DFT results

VTaSe4 (P2/c); hybrid DFT (HSE06); degree of spin polarisation around E_F: 75.96 %; largest local magnetic moment (spin contribution): 1.942 Bohr magnetons
Y2TiN3 (Cmmm); hybrid DFT (HSE06); average DOS within approximately ±0.4 eV of the Fermi level: 0.226 states/eV per atom
Ti3ZrBi2P2 (P-6m2), at a pressure of 2.5 GPa; DFT (PBEsol); average DOS within approximately ±0.4 eV of the Fermi level: 0.503 states/eV per atom
BaTaNO2 (P4/mmm); LDA (VWN); calculated direct band gap: 0.183 eV
C6H15N3O7 (P21), at a pressure of 3 GPa; DSH; calculated E_gap: 8.41 eV
In3P2As (I-4m2); WC (remark: doubtful: the gap is so narrow that the bands may be crossed or inverted); calculated direct band gap: 0.111 eV
NbGeAs (P4/nmm); LAK; cell volume per atom: 17.5 Å^3/atom
calcium wolframate (CaWO4) (I41/a), +3% biaxial strain in (100), no Poisson relaxation; DFT (r2SCAN); average distance from each atom to its closest neighbor: 1.917 Å; distance from oxygen to the closest atom in its first coordination shell: 1.800 Å; first-shell O bond distance (max.): 1.805 Å